Computed values

Task: estimate the AM05 result for ordered CdTe0.25Se0.75 (space group Pm-3m, cubic).
Answer: DOS within ~0.2 eV of EF 0.296 states/eV per atom

Task: estimate the DFT (PBEsol) result for LuSi2 (space group I4_1/amd, tetragonal).
Answer: ab-plane electron-phonon resistivity at room temperature 45.85 uOhm cm, phonon-limited electrical resistivity ρc at room temperature 21.00 uOhm cm, electron-phonon coupling constant λ 0.754 and electronic mean free path ℓ at room temperature 4.387 nm